Computed values

* As12Ge8MoP4Zn7 (P1): r2SCAN calculated E_gap 0.3 eV
* RbIrS2 (R-3m): HSE06 calculated E_gap 2.3 eV
* VMo2O6 (P42/mnm), (101) surface: r2SCAN+U+rVV10 γ_surf 1.5 J m-2
* O2PbSn(122) surface (Pmmn): r2SCAN+rVV10 γ_surf 0.1 J m-2
* Ga5As3Te3 (Cm): derived from HSE06, and from the study of doping limits (r2SCAN, against HSE06's band edges) energy span from the hole-doping limit to the electron-doping limit 0.54 eV
* AgCu2S4Ta(001) surface (P-42m): r2SCAN IP 4.5 eV
* Ba3In4La (P4/mmm): PBEsol total magnetic moment per atom 0.0 Bohr magnetons per atom
* Fe4InMn (P-1): r2SCAN V/N 14 Å³/atom
* Cd2HgTe3(010) surface (Cc): band alignment in G0W0 (on r2SCAN's bands) ionization energy (G0W0) 6.06 eV, electron affinity χ of the lowest-energy surface from G_0W_0 5.02 eV
* InNi4Zr (F-43m): r2SCAN formation energy of the most stable exchange antisite pair 1.10 eV
* BiInS2 (R-3m): r2SCAN+rVV10 formation energy -0.4 eV/atom
* RbScTe3Zn (Cmcm): r2SCAN+rVV10 formation energy -1.2 eV/atom
* CaHo2Se2Te2 (P2/m): r2SCAN+rVV10 ρ 6.17 g/cm^3, energy relative to the most stable decomposition products 24 meV atom⁻¹
* Sr2Al2SiO7 (Cmm2): HSE06 total magnetic moment per atom 0.0 Bohr magnetons per atom
* Ir3Se8(10-11) surface (R-3), slab: large: learned potential, on a structure that it relaxed and DFT didn't O adsorption energy from a machine-learned potential (geometry optimized with that potential, not DFT) 1.92 eV
* CdCu2SnTe4 (I-4): r2SCAN ρ 5.97 g/cm^3, energy relative to the most stable decomposition products 13 meV atom⁻¹, E_coh 2.92 eV/atom, electronic density of states at the Fermi level N(E_F) 0.02 per eV per atom [expt.: CdCu2SnTe4 (stannite, I-42m): density = 6.127 g/cm³ (300 K, X-ray)]
* Al3La2Mg (R-3m): r2SCAN+rVV10 compression modulus 62 GPa
* Al2GdGe2(10-11) surface (P-3m1): r2SCAN work function Φ 3.4 eV
* potassium tellurate(IV) (K2TeO3) (P-3): HSE06 calculated direct gap E_g^dir 4.98 eV, calculated band gap in the presence of spin-orbit coupling 4.76 eV
* Hf2ZrAlN (Cmcm), interstitial He: r2SCAN net cell magnetic moment change ΔM for one added He atom 0.00 μ_B
* BaCuFSe (P4/nmm), gap: HSE06, wavelength: 589, thickness: 500: r2SCAN with independent particles and HSE06's gap, where absorption reaches 1 per μm E(α = 1 μm⁻¹) 2.83 eV
* Ca2CdO6Te (P21/c): r2SCAN+rVV10 compression modulus 138 GPa
* As2CeNi2 (I4/mmm): r2SCAN maximum magnetic moment on an individual atom 0.86 μ_B, magnetization 0.00 T, magnitude of the spin polarization at the Fermi level 0.00 %, E(lowest non-FM order) − E(FM) -4 meV per magnetic atom
* SbPO4 (P21/m): r2SCAN+rVV10 ρ 4.46 g/cm^3, energy relative to the most stable decomposition products -73 meV atom⁻¹, E_coh 5.02 eV/atom [expt.: density = 4.45 g/cm³ (X-ray density)]